{"formula": "Sc3Ga2Al3P8", "sg": "Cmm2", "xc": "revTPSS", "theoretical largest energy gap near the Fermi level [eV]": 0.934, "theoretical E_LUMO − E_HOMO [eV]": 0.934}